{"formula": "clean m-HfO2(001)", "case": "Cl atom (bonded to Si, and to Hf of the surface) of intact adsorbed Si2Cl6, adsorbed at an areal density of 0.95/nm²", "xc": "r²SCAN on r²SCAN+rVV10 geometries", "remark": "the surface is metastable, as it has a lower form; at best metastable, as a reacted form is lower", "Bader charge of Cl (ground state) [e]": -0.72, "Bader charge of Cl (with the core hole, counting its charge) [e]": -0.03, "adsorbate's gain of Bader electrons with the core hole (which overstates the charge transfer)": 0.17}
{"formula": "uncovered (0001) face of cobalt", "case": "Cl atom (in ClGa; bonded to Ga) of reacted GaCl3 (split into ClGa (on Co) and 2 × Cl (on Co)), adsorbed at an areal density of 1.19/nm²", "xc": "r²SCAN on r²SCAN+rVV10 geometries", "remark": "other products may be lower", "Bader charge of Cl (ground state) [e]": -0.54}
{"formula": "uncovered (111) face of iridium", "case": "Cl atom (bonded to Ge) of intact adsorbed GeCl4, adsorbed at an areal density of 0.98/nm²", "xc": "r²SCAN on r²SCAN+rVV10 geometries", "remark": "partly dissociated, with a bond stretched by over 18%; at best metastable, as a reacted form is lower", "Bader charge of Cl (ground state) [e]": -0.47}